First-principles data

- (0 1 0)-oriented Cd2Zn3S5 surface [Cm, no. 8], 3.9 Å film: HISS CBM depth below vacuum 3.11 eV
- GaAl2NP2 [Imm2, no. 44]: HSE06 cell parameter a 3.632 Å, lattice parameter b 10.93 Å, lattice constant c 5.063 Å, ρ 3.300 g/cc, mean nearest-neighbour distance 2.069 Å, Ga–neighbour distance averaged over the 4 closest atoms 2.226 Å
- (10-10)-oriented Nb6FeAs2 surface [P-62m, no. 189], 12.2 Å film: r²SCAN mean nearest-neighbour distance 2.565 Å, separation of the film's two opposite outermost atomic planes 10.37 Å, shortest interatomic distance d_min 2.353 Å
- LaBiRu2O6 [Imm2], neutral Ru vacancy, 30-atom cell: HSE06 net magnetic moment of the simulation cell (spin only) 8 μB, highest spin moment of any atom 1.187 μB